First-principles data

| crystal | symmetry | method | B_0 [GPa] |
|---|---|---|---|
| CoAg5 | P4/mmm | EAM (force field) | 113 |